formula, case, theory, remark, result
pristine surface of amorphous InGaZnO₄, "surface Ga atom (bonded to 3 O, and to N of the adsorbate; 1.8 Å below the adsorbate-free surface's top heavy atom) beside intact adsorbed SiMe3(NHSiMe3), at a coverage of 0.86/nm²", r2SCAN on r2SCAN+rVV10 geometries, "one small patch, and a learned potential made the glass; a bond of the surface opens", "net Bader charge of the gallium atom in the ground state 1.82 e; Bader charge on Ga in the core-hole state, including the charge of the hole 2.18 e"
wurtzite GaN, "S_N–Nᵢ, charge 0, atom: Ga with 3 N at 1.91 to 1.92 Å and 1 S at 2.16 Å, 2.2 Å from the defect", r²SCAN, -, net Bader charge on Ga in the ground state 1.53 e; change in Ga Bader charge relative to the perfect crystal -0.08 e